Computed values

formula	space group	case	theory	remark	result
ZrGe2N4	R3m, rhombohedral	germanium-site iron (3-fold site), 1 out of 8	HLE17	-	total spin magnetic moment of the cell 4 μ_B; max. atomic spin moment m_s 3.430 μ_B
GaPtMg2Sr	I4mm, tetragonal	(100) face, 8.7 Å thick film	HSE06	-	calculated band gap 0.00 eV
HgCd3Te4	Amm2, orthorhombic	-	WC	doubtful: it includes the strain energy of another functional's geometry	mixing energy relative to CdTe and HgTe in the P42/mnm structure 3.580 meV per atom
AlCoIrHf	I-4m2, tetragonal	-	HISS	-	total magnetic moment per atom 0.25 μ_B/atom
Nb5Ba2O9	P4/mmm, tetragonal	barium-site scandium, 1 out of 4	r²SCAN+SOC	-	ΔE_sub 2.65 eV
AlIn3As4	Pm, monoclinic	-	HISS	-	calculated maximum bandgap in the neighbourhood of the Fermi energy 1.221 eV; calculated HOMO-LUMO energy gap ΔE_HL 1.221 eV
LaAu2ZnAl	F222	-	HSE06	-	volume per atom 21.2 A^3/atom
AlCr2VB4	Pmmm, orthorhombic	chromium-site iron, 1 out of 8	r2SCAN	-	unit cell dimension a 2.937 Å; lattice constant b 2.930 Å; length of lattice vector c 8.053 Å; average distance from the dopant site to its 6 nearest neighbors 2.160 Å; relative change in mean atomic volume -0.537 %
Al4Ni2PtCo	I4/mmm, tetragonal	neutral vacant aluminum site, 32-atom supercell	HSE06	-	electronic DOS in a window of about ±0.4 eV centered on the Fermi energy 0.203 states/eV per atom; spin polarization near the Fermi level 22.39 %; total spin magnetic moment of the cell 7.272 μ_B; max. atomic spin moment m_s 1.583 μ_B
Sn6AuCo	R-3, rhombohedral	gold-site silver, 1 out of 4	HSE06	-	electronic DOS in a window of about ±0.4 eV centered on the Fermi energy 0.354 states/eV per atom
Ba3ScHf2O9	P-3m1	-	HSE06	-	electronic DOS in a window of about ±0.4 eV centered on the Fermi energy 0.481 states/eV per atom
In8PAs7	Cm	Sb substituting for As (site 4 of 7), 1 in 21	PBEsol	-	ΔE_sub 0.38 eV
Zn5Hg2Te7	R3m, rhombohedral	neutral vacant tellurium site (site 1 of 7), 42-atom supercell	HSE06	doubtful: the cell, or its vacuum, may be too small for this result	calculated maximum bandgap in the neighbourhood of the Fermi energy 0.370 eV; calculated HOMO-LUMO energy gap ΔE_HL 0.370 eV
V5Sb4	I4/m, tetragonal	vanadium-site niobium (12-fold site), 1 out of 15	r2SCAN	-	electronic DOS in a window of about ±0.4 eV centered on the Fermi energy 0.692 states/eV per atom
GaSc5N6	C2/m, monoclinic	-	r2SCAN	-	unit cell dimension a 5.479 Å; lattice constant b 9.483 Å; length of lattice vector c 5.476 Å
SnCuCoTi	F-43m, cubic	tin-site arsenic, 1 out of 8	r2SCAN	doubtful: the moment doesn't fit the electron count, so bands are partly filled on this k-mesh	total spin magnetic moment of the cell 1.175 μ_B; max. atomic spin moment m_s 0.713 μ_B
MgIn2Se4	I-4	Ge substituting for In (site 1 of 2), 1 in 10	r2SCAN	-	ΔE_sub 1.94 eV
Nb2ZrHf3N6	P-6m2, hexagonal	neutral vacant hafnium site (site 2 of 2), relative to the pure elements, supercell of 48 atoms	PET-MAD-S 1.6 (machine-learned potential)	-	ΔE_f 3.31 eV
Al4GaIr	Fddd, orthorhombic	iridium-site ruthenium, 1 out of 4	r2SCAN	-	unit cell dimension a 8.425 Å; lattice constant b 8.443 Å; length of lattice vector c 11.78 Å; average distance from the dopant site to its 8 nearest neighbors 2.496 Å; relative change in mean atomic volume -0.050 %
W2B	I4/mcm, tetragonal	boron-site phosphorus, 1 out of 8	PBEsol	-	electronic DOS in a window of about ±0.4 eV centered on the Fermi energy 0.560 states/eV per atom
Ru3Co2Ni	P3m1	(11-20) surface, 6.6 Å film	MACE-MPA-0 (machine-learned potential)	-	surface energy γ 2.62 J/m²
MgTe	R-3m	sheet, 3 layers	HSE06+D3	-	valence band maximum below the vacuum level 6.15 eV
Ag2Gd	I4/mmm, tetragonal	(001) face, 13.9 Å thick film	r2SCAN	-	calculated band gap 0.00 eV
IrNi3La2Ge4	P-4m2, tetragonal	nickel-site manganese (5-fold site), 1 out of 12	PBEsol	-	ΔE_sub 1.38 eV
VZrHfN3	Imm2, orthorhombic	(010) face, 4.4 Å thick film	r2SCAN	-	work function φ 2.54 eV
W3CoB3	Cmcm	-	OFR2	-	electronic DOS in a window of about ±0.4 eV centered on the Fermi energy 0.426 states/eV per atom
NiRu2Sc3	P4/mmm, tetragonal	-	v2-sregTM	-	electronic DOS in a window of about ±0.4 eV centered on the Fermi energy 0.536 states/eV per atom
Al4YMg	P-3m1, trigonal	-	PET-OMat-S (machine-learned potential)	-	volume per atom 19.5 A^3/atom
HgRbF2Br	P21/m, monoclinic	(110) face, 11.7 Å thick film	r2SCAN	-	valence band maximum below the vacuum level 6.97 eV
GaIn4P4As	Imm2, orthorhombic	(010) face, 8.2 Å thick film	HSE06	-	calculated band gap 1.76 eV
Sn4S5	I4/m, tetragonal	neutral vacant tin site, 36-site supercell, μ_S at the S-rich limit	PBEsol	-	ΔE_f 0.05 eV
Sr4Mg2BiP3	Cm	-	r2SCAN	-	v_t (polycrystal) 2.611 km/s; Debye temperature from elastic constants 280.0 K